First-principles data

With HSE, we obtain for TaPt(100) (Pmma, no. 51) (16.1 Å film) a vacuum work function of 4.92 eV.
Calculations on substitutional Se on the N site (next to 1 C) in copper(I) dicyanamide (CuC2N3) (Cmcm, no. 63) (1 in 24) with rVV10 yield a M_tot per cell of 1 μB and a maximum spin magnetic moment on a single atom of 0.205 μB.
With r²SCAN, we obtain for the (100) surface of SbTeSe (C2/m) (18.8 Å film) a surface energy per unit area of 0.26 J/m2.
With PBEsol+SOC, we obtain for Ti2Nb2Mo2CoCu (P-4m2) a calculated bandgap energy of 0.00 eV.
Calculations on MgZr3Co3Ru (Cm) with SOGGA (remark: doubtful: it includes the strain energy of another functional's geometry) yield a ΔH_mix relative to MgZr3Ru4 (R-3m) and MgZr3Co4 (R-3m) of -6.779 meV atom⁻¹.
Calculations on VCo3Ni4(100) (I4/mmm, no. 139) (8.6 Å film) with r²SCAN (remark: doubtful) yield a vacuum work function of 4.52 eV.
With HSE, we obtain for MgIn4GaO8 (R3m, no. 160) (remark: doubtful: it includes the strain energy of another functional's geometry) a ΔH_mix relative to MgGa5O8 (F-43m) and MgIn5O8 (F-43m) of 14.18 meV atom⁻¹.
With PET-OMat-S (machine-learned potential), we obtain for RuCu5 (Pm, no. 6) a polycrystalline shear modulus in the Voigt-Reuss-Hill approximation of 54.55 GPa, a VRH Young's modulus of 146.9 GPa, a Hill-averaged Poisson ratio of 0.346, a longitudinal wave velocity of the polycrystalline aggregate of 4.957 km/s, a polycrystalline transverse sound velocity of 2.404 km/s and a ΘD (elastic) of 348.6 K.
When Cu0.8Au0.2 (alloy) is measured, the mean surface energy is 1.16 J/m² (1123 K). Calculations on AuCu4(110) (I4/mmm, no. 139) (5.8 Å film) with PET-MAD-S 1.6 (machine-learned potential) yield a surface energy per unit area of 1.51 J/m2.
Calculations on NbNi2 (Fd-3m, no. 227) with r2SCAN+rVV10 yield an average DOS within approximately ±0.4 eV of the Fermi level of 1.373 states/eV per atom.
With DFT-LDA, we obtain for a neutral F interstitial in Cd6SSe2Te3 (C222, no. 21) (24-atom cell) a calculated max. energy gap near EF of 0.502 eV and a calculated energy separation between the highest filled and lowest empty states of 0.000 eV.
With r²SCAN, we obtain for Nb12Al5SiC6 (P-62m, no. 189) a crystallographic density Dx of 6.492 g/cc, an average nearest-neighbor distance of 2.343 Å, a lattice parameter along the a axis of 5.386 Å, a cell parameter along the c axis of 13.74 Å, a mean Al–neighbor distance (12 nearest neighbors) of 2.975 Å and a mean Si–neighbor distance (12 nearest neighbors) of 2.947 Å.
With PET-OMAD-S (machine-learned potential), we obtain for Nb8Ir (Fmmm, no. 69) a volume per atom of 17.1 Å3/atom.
With HSE, we obtain for Ag2HgO4 (I41/a) a lattice parameter along the a axis of 5.971 Å and a cell parameter along the c axis of 10.05 Å.
Calculations on CaPdCuGa(11-20) (R3m, no. 160) (8.6 Å film) with HSE yield a calculated bandgap energy of 0.00 eV.
With GGA-PBEsol, we obtain for Li2NiO3(010) (C2/m, no. 12) (4.2 Å film) an average nearest-neighbor distance of 1.831 Å, a vertical distance between the film's topmost and bottommost nuclei of 3.038 Å and a shortest interatomic distance of 1.707 Å.